{"compound": "Ta2GaC", "space_group": "R3m", "method": "LAK", "remark": "doubtful: it includes the strain energy of another functional's geometry", "formation enthalpy [eV/atom]": -0.56}
{"compound": "monoclinic GaBiSe", "space_group": "C2/m", "method": "rSCAN", "remark": "doubtful: it includes the strain energy of another functional's geometry", "formation enthalpy [eV/atom]": -0.39}
{"compound": "BaMg2CuIn", "space_group": "I4mm", "method": "r²SCAN", "remark": "doubtful: it includes the strain energy of another functional's geometry", "formation enthalpy [eV/atom]": -0.18}
{"compound": "orthorhombic ordered Ta3Al0.5Ga0.5", "space_group": "Amm2", "system": "1 + 1 superlattice", "method": "r²SCAN", "formation enthalpy [eV/atom]": -0.18}
{"compound": "hexagonal nickel monogermanide", "space_group": "P6/mmm", "method": "PBEsol", "formation enthalpy [eV/atom]": -0.28}
{"compound": "monoclinic niobium diarsenide", "space_group": "C2/m", "method": "rev-vdW-DF2", "remark": "doubtful: it includes the strain energy of another functional's geometry", "formation enthalpy [eV/atom]": -0.53}
{"compound": "monoclinic Cd2Ti4SiC", "space_group": "P2/c", "system": "2 + 2 superlattice", "method": "PBEsol", "formation enthalpy [eV/atom]": -0.33}
{"compound": "rhombohedral NbS2H", "space_group": "R3m", "method": "SevenNet-0+D3(BJ) (machine-learned potential)", "formation enthalpy [eV/atom]": -0.93}
{"compound": "tetragonal ZrTaV2Ge2", "space_group": "P4mm", "method": "PBEsol", "formation enthalpy [eV/atom]": -0.58}
{"compound": "tetragonal NaPoS2", "space_group": "I4_1/amd", "method": "HSE06", "remark": "doubtful: it includes the strain energy of another functional's geometry", "formation enthalpy [eV/atom]": -0.50}
{"compound": "monoclinic ScInNb2O8", "space_group": "P2_1", "system": "2 + 2 superlattice", "method": "WC", "remark": "doubtful: it includes the strain energy of another functional's geometry", "formation enthalpy [eV/atom]": -2.72}
{"compound": "cubic ZrMnCoSn", "space_group": "F-43m", "method": "TM", "remark": "doubtful: it includes the strain energy of another functional's geometry", "formation enthalpy [eV/atom]": -0.33}
{"compound": "YNiPtB2C", "space_group": "Cmmm", "system": "2 + 2 superlattice", "method": "HSE06", "formation enthalpy [eV/atom]": -0.62}
{"compound": "triclinic Ag2SnAsSe2S2", "space_group": "P1", "system": "2 + 2 superlattice", "method": "optB88-vdW", "remark": "doubtful: it includes the strain energy of another functional's geometry", "formation enthalpy [eV/atom]": -0.23}
{"compound": "La2CoNiCu2Si4", "space_group": "P4mm", "system": "1 + 1 superlattice", "method": "PET-OMat-S (machine-learned potential)", "formation enthalpy [eV/atom]": -0.66}
{"compound": "BaLaNO", "space_group": "R3m", "method": "r²SCAN", "formation enthalpy [eV/atom]": -2.16}
{"compound": "GaTeSiAs", "system": "2D sheet", "method": "SevenNet-0+D3(BJ) (machine-learned potential)", "formation enthalpy [eV/atom]": -0.07}
{"compound": "cubic antiperovskite Ca3GeO", "space_group": "Pm-3m", "method": "SOGGA", "formation enthalpy [eV/atom]": -1.59}
{"compound": "Ca2AuN", "space_group": "Cmcm", "method": "PET-OMAD-S (machine-learned potential)", "formation enthalpy [eV/atom]": -0.84}
{"compound": "orthorhombic NbGeO4", "space_group": "Cmmm", "system": "1 + 1 superlattice", "method": "r²SCAN", "formation enthalpy [eV/atom]": -2.34}
{"compound": "trigonal PdNiIn2Bi", "space_group": "P3m1", "method": "mBEEF", "remark": "doubtful: it includes the strain energy of another functional's geometry", "formation enthalpy [eV/atom]": -0.21}
{"compound": "AlB2-type chromium diboride", "lab value": "formation enthalpy = -31 kcal/mol (C32, hexagonal)", "method": "PBEsol", "formation enthalpy [eV/atom]": -0.37}
{"compound": "orthorhombic BaMgPb", "space_group": "Pnma", "method": "r²SCAN", "formation enthalpy [eV/atom]": -0.62}
{"compound": "tetragonal FeCo4Pd3", "space_group": "I4/mmm", "method": "r²SCAN", "remark": "doubtful: it includes the strain energy of another functional's geometry", "formation enthalpy [eV/atom]": 0.03}
{"compound": "orthorhombic cobalt monoboride", "space_group": "Pnma", "method": "r²SCAN", "formation enthalpy [eV/atom]": -0.30}
{"compound": "Hf4S2Se5Te", "space_group": "P3m1", "method": "HSE06+D3(BJ)", "remark": "doubtful: it includes the strain energy of another functional's geometry", "formation enthalpy [eV/atom]": -1.53}
{"compound": "tetragonal Hf2AuAl", "space_group": "I4/mmm", "method": "HSE06", "remark": "doubtful: it includes the strain energy of another functional's geometry", "formation enthalpy [eV/atom]": -0.41}
{"compound": "tetragonal ordered Mg0.5Zn0.5SnSb2", "space_group": "I-4", "system": "1 + 1 superlattice", "method": "PBEsol", "formation enthalpy [eV/atom]": -0.05}
{"compound": "monoclinic Sb2As5P5", "space_group": "Pc", "system": "2 + 2 superlattice", "method": "r²SCAN", "remark": "doubtful: it includes the strain energy of another functional's geometry", "formation enthalpy [eV/atom]": 0.10}
{"compound": "Eu2Zn2SiGe", "space_group": "P-6m2", "system": "1 + 1 superlattice", "method": "r²SCAN", "formation enthalpy [eV/atom]": -0.64}
{"compound": "orthorhombic magnesium metatitanate", "space_group": "Cmcm", "lab value": "MgTiO3 (trigonal, R-3): formation enthalpy = -1572.6 kJ/mol (298 K)", "method": "HSE06", "formation enthalpy [eV/atom]": -3.00}
{"compound": "monoclinic ordered Sr0.5Ca0.5GeN", "space_group": "P2_1/m", "system": "2 + 2 superlattice", "method": "r²SCAN", "formation enthalpy [eV/atom]": -0.72}